Simulation summary

Task: estimate the GGA-PBE result for Ag substituting for Mg in CaMgF4 (Cmmm) (1 in 4).
Answer: substitutional energy 7.13 eV

Q: What does GGA-PBEsol give for Zn2HgSe3 (#44)?
A: The E_form is -0.51 eV per atom.